First-principles data

Pb-doped InAs (F-43m, 2.8×10²⁰ cm⁻³, 1.56% of In sites substituted), neutral dopant repeated periodically, cell clamped at the dopant-free r2SCAN+rVV10 lattice, SO coupling ignored by TASK on r²SCAN geometries (remark: not checked against measurements; dopant states pin the Fermi level, so the carrier count is an estimate) => change in energy on doping of the lowest component of the split majority-spin conduction band edge -0.208 eV, spectral weight of the lowest majority-spin level of the split conduction band minimum 68 %, ΔE on doping (2nd-lowest sublevel of the split CB edge, majority spin) 0.310 eV, spectral weight of the second-lowest level into which the conduction band edge splits, majority spin 31 %
AlP (F-43m) with 6.25% of the P atoms replaced by Ge (1.5×10²¹ cm⁻³), periodic neutral impurities, r2SCAN lattice of the undoped host, spin-orbit coupling neglected by LAK on r²SCAN geometries (remark: not checked against measurements; its carriers are neither clearly free nor bound) => dopant-induced shift of the lowest CBM sublevel 0.036 eV, unfolding weight of the lowest-energy CBM sublevel 33 %, ΔE of the second-lowest split CBM level (doped minus undoped) 0.091 eV, spectral weight of the second-lowest level formed by splitting of the conduction band edge E_c 66 %